Hartree-Fock run on CsTlCu2Ti2Se6 in Pm, No. 6 finished: 50th-percentile optical transition energy = 11.03 eV